First-principles data

With PBEsol on HSE06 geometries, we obtain for interstitial H (charge -1; 4.8 Å into the Al0.25Ga0.75N from the interface at the Ga face (0001) of GaN; nearest its centre are H at 0.0 Å, Al at 1.8 Å and Ga at 1.8 Å) in a stack of fully strained Al0.25Ga0.75N on (0001) GaN (remark: atoms' shifts narrowly missed their lab check; one small model of the interface; the alloy is an ordered stand-in) a defect-induced initial-state Al 2p CLS of a single atom at 2.7 Å from the centre of the defect of -0.29 eV, a change in Ga 2p binding energy on introducing the defect (initial-state model, 2-atom average at 3.7 Å from the defect centre) of -0.44 eV, a defect-induced initial-state Ga 2p CLS of a single atom at 3.8 Å from the centre of the defect of -0.47 eV and a defect-induced initial-state Al 2p CLS of a single atom at 3.8 Å from the centre of the defect of -0.43 eV.
With PBEsol on HSE06 geometries, we obtain for an O vacancy (charge 0; 0.8 Å into the amorphous Al2O3 from the interface at the Ga face (0001) of Al0.25Ga0.75N; nearest its centre are Al at 1.5 Å, Ga at 1.5 Å and Al at 2.1 Å) in a stack of Al2O3 on Al0.25Ga0.75N(0001) (remark: atoms' shifts narrowly missed their lab check; one small model of the interface; the glass has partly ordered) a defect-induced initial-state Al 2p CLS of a single atom at 1.5 Å from the centre of the defect of 0.44 eV, a defect-induced initial-state Ga 2p CLS of a single atom at 1.5 Å from the centre of the defect of -0.04 eV, a defect-induced initial-state Al 2p CLS of a single atom at 2.1 Å from the centre of the defect of 0.45 eV, a defect-induced initial-state O 1s CLS of a single atom at 2.2 Å from the centre of the defect of 0.60 eV, a defect-induced initial-state O 1s CLS of a single atom at 2.6 Å from the centre of the defect of 0.35 eV and an initial-state O 1s BE shift due to the defect for the atom with the lower of 2 distinct values 2.7 Å from its center of 0.17 eV.
Calculations on an O vacancy (charge +2; 5.4 Å into the amorphous Al2O3 from the interface; nearest its centre are Al at 2.5 Å, O at 2.6 Å and O at 2.6 Å) in a stack of amorphous Al2O3 on β-Ga2O3(-201) with PBEsol on HSE06 geometries (remark: atoms' shifts narrowly missed their lab check; one small model of the interface; the glass has partly ordered; includes a wider rearrangement of the stack; atoms move off their sites) yield a defect-induced initial-state Al 2p CLS of a single atom at 2.5 Å from the centre of the defect of 0.44 eV, an initial-state O 1s BE shift due to the defect for the atom with the lower of 2 distinct values 2.6 Å from its center of 0.27 eV, a defect-induced chemical shift of the oxygen 1s binding energy (initial state, one atom, higher-valued of 2 environments at 2.6 Å from the defect centre) of 0.50 eV, a defect-induced initial-state O 1s CLS of a single atom at 2.8 Å from the centre of the defect of 0.41 eV, a defect-induced initial-state Al 2p CLS of a single atom at 2.8 Å from the centre of the defect of 0.02 eV and a defect-induced initial-state O 1s CLS of a single atom at 2.9 Å from the centre of the defect of 0.21 eV.
With PBEsol on HSE06 geometries, we obtain for interstitial H (charge -1; 0.3 Å into the amorphous ZrO2 from the interface; nearest its centre are H at 0.0 Å, Al at 1.7 Å and Zr at 1.9 Å) in a stack of bilayer of a-ZrO2 on top of a-Al2O3 (remark: atoms' shifts narrowly missed their lab check; one small model of the interface) a defect-induced initial-state Al 2p CLS of a single atom at 1.7 Å from the centre of the defect of -0.46 eV, a defect-induced initial-state Zr 3d CLS of a single atom at 1.9 Å from the centre of the defect of -0.49 eV, an initial-state O 1s binding-energy shift caused by the defect (mean over 2 atoms 2.3 Å from the defect's centre, the 3rd highest in value of 3 sorts there) of -0.51 eV, a defect-induced O 1s core-level binding energy shift (initial-state approximation, single atom at 2.3 Å from the defect centre, 2nd highest in value of 3 groups there) of -0.38 eV, a defect-induced O 1s XPS binding energy shift in the initial-state approximation for the one atom of the highest-valued of 3 types located 2.3 Å from the center of the defect of -0.11 eV and a defect-induced initial-state O 1s CLS of a single atom at 2.5 Å from the centre of the defect of -0.24 eV.